Calculated properties

Calculations on aluminum- and scandium-doped Pca2_1 Hf0.5Zr0.5O2 with the two dopants on 6.25% and 6.25% of the cation sites respectively and 3.12% of the O sites vacant for charge compensation (stress-free, one quasi-random Hf14Zr14Al2Sc2O62 cell, uniform polarization reversal through the tetragonal structure) with LDA (remark: not checked against measurements; a more distorted form of the stress-free polar phase is lower; probably an upper bound) yield a polarization reversal barrier of 50.7 meV per formula unit.

Calculations on gaseous Hf(tBu)(OMe)3 (name: (tert-butyl)trimethoxohafnium) with ωB97M-V//ωB97X-D3(BJ) (remark: not checked against measurements) yield an IE_v of 7.83 eV and an adiabatic ionization energy of 7.00 eV.

With LAK + Landauer transport, we obtain for C at the asymmetric 33.6° grain boundary (-2 -13 5)/(-3 -3 2) (Σ33) in bcc Mo (lowest arrangement found, 2.86 solute atoms per nm²) (remark: the same calculation in r2SCAN missed its lab check on pure metals' clean boundaries; a lower structure may exist) a ΔRA relative to the clean boundary of 0.182 fΩ m², an area-normalized resistance of 1.07 fΩ m², a R̄ (incident from (-2 -13 5) grain) of 55.8 %, a R̄ (incident from (-3 -3 2) grain) of 55.4 % and a Landauer conductance per unit area of 0.5205 ×10¹⁵ S/m².

Calculations on polar orthorhombic (Pca21) Hf0.5Zr0.5O2 with Ge on 6.25% of the cation sites ((111) film at -1% biaxial strain, one quasi-random Hf15Zr15Ge2O64 cell, lowest unconstrained path found for polarization reversal in 32 formula units) with HSE06 on r2SCAN+rVV10 geometries yield a computed energy band gap (at the transition state) of 5.78 eV.